Computed values

C14H12Ag2N8S2 (No. 41) by r2SCAN+rVV10 => electron effective mass 4.20 electron masses